Task: estimate the RPBE//rev-vdW-DF2 result for SiH4 adsorbed on Si-terminated Mo3Si(110) precovered with 6.7 I per nm² (1.35 nm² cell) (remark: the same calculation in rev-vdW-DF2 missed its lab check on clean surfaces; an adsorbed state may be short-lived; it binds differently on the clean surface).
Answer: shift in adsorption energy vs. the clean surface (positive if weaker) 0.93 eV

Q: What does RPBE//rev-vdW-DF2 give for Ni(dmap)2 adsorbed on Al/Ni-terminated NiAl(110) precovered with 21.9 Ni per nm² (1.64 nm² cell, dmap: 1-dimethylamino-2-propoxide) (remark: the same calculation in rev-vdW-DF2 missed its lab check on clean surfaces; may include the slab's own magnetism; it binds differently on the clean surface)?
A: The shift in adsorption energy vs. the clean surface (positive if weaker) is -0.22 eV.

Q: What does rev-vdW-DF2 give for CH₃O adsorbate on Rh(211) predosed with 1.7 hfac per square nanometre (1.78 nm² cell, hfac: hexafluoroacetylacetonate) (remark: this method missed its lab check on clean surfaces; the layer has a lower arrangement that the search missed; the search may have missed a lower arrangement of the layer; the clean surface's cell may differ in width)?
A: The shift in adsorption energy vs. the clean surface (positive if weaker) is -0.04 eV.

Task: estimate the rev-vdW-DF2 result for NH₃ adsorbate on Ir(211) predosed with 1.6 hfac per square nanometre (1.82 nm² cell, hfac: hexafluoroacetylacetonate) (remark: this method missed its lab check on clean surfaces; the clean surface's cell may differ in width).
Answer: shift in adsorption energy vs. the clean surface (positive if weaker) -0.35 eV

Task: estimate the RPBE//rev-vdW-DF2 result for Mo((CH3)3CN)2(N(CH3)2)2 adsorbed on Mo(321) precovered with 3.0 N(CH3)2 per nm² (1.67 nm² cell) (remark: the same calculation in rev-vdW-DF2 missed its lab check on clean surfaces; the program warned about an electronic state; an adsorbed state may be short-lived; it binds differently on the clean surface).
Answer: shift in adsorption energy vs. the clean surface (positive if weaker) 1.15 eV

Task: estimate the optB88-vdW//rev-vdW-DF2 result for Ni(iPr-amd)2 adsorbed on Ni/Si-terminated NiSi(111) precovered with 3.9 CH3 per nm² (1.54 nm² cell, iPr-amd: N,N'-diisopropylacetamidinate) (remark: the same calculation in rev-vdW-DF2 missed its lab check on clean surfaces; an adsorbed state may be short-lived; it binds differently on the clean surface).
Answer: shift in adsorption energy vs. the clean surface (positive if weaker) 2.28 eV

Task: estimate the RPBE//rev-vdW-DF2 result for SiH2I adsorbed on Ni-terminated δ-Ni2Si(100) (axes b < a < c) precovered with 5.7 CO per nm² (1.05 nm² cell) (remark: the same calculation in rev-vdW-DF2 missed its lab check on clean surfaces; the layer rearranges into a higher form than its reference, and a lower one may exist; a pose with a barely broken bond is lower; an adsorbed state may be short-lived).
Answer: shift in adsorption energy vs. the clean surface (positive if weaker) 0.97 eV

Task: estimate the RPBE//rev-vdW-DF2 result for Al(CH₃)₂Cl adsorbed at 6.6 I nm⁻² precoverage on the Al-terminated γ-TiAl(110) surface (1.37 nm² cell) (remark: the same calculation in rev-vdW-DF2 missed its lab check on clean surfaces; the surface itself rearranges; the layer rearranges into a higher form than its reference, and a lower one may exist; an adsorbed state may be short-lived; may include a further rebuilding of the surface; it binds differently on the clean surface).
Answer: shift in adsorption energy vs. the clean surface (positive if weaker) 0.67 eV

Q: What does r²SCAN+rVV10//rev-vdW-DF2 give for the CH adsorbate on a tetragonal WSi₂(112) slab with Si termination and a pre-existing Si adlayer of 14.5 atoms/nm² (1.24 nm² cell) (remark: the same calculation in rev-vdW-DF2 missed its lab check on clean surfaces; the surface itself rearranges; the search may have missed a lower arrangement of the layer)?
A: The shift in adsorption energy vs. the clean surface (positive if weaker) is -0.43 eV.

Task: estimate the rev-vdW-DF2 result for CH₃CH₂I adsorbed on Ru(0001) precovered with 2,3-dimethylbutadiene at 1.3 molecules per nm² (1.59 nm² cell, dmbd: 2,3-dimethylbutadiene) (remark: this method missed its lab check on clean surfaces; the clean surface's cell may differ in width).
Answer: shift in adsorption energy vs. the clean surface (positive if weaker) 0.15 eV

Task: estimate the rev-vdW-DF2 result for SiH3SiHSiH3 adsorbed on Si-terminated C54-TiSi2(111) precovered with 3.9 (Cp) per nm² (1.82 nm² cell) (remark: this method missed its lab check on clean surfaces; the layer rearranges into a higher form than its reference, and a lower one may exist; the layer has a lower arrangement that the search missed; the clean surface's cell may differ in width).
Answer: shift in adsorption energy vs. the clean surface (positive if weaker) 1.42 eV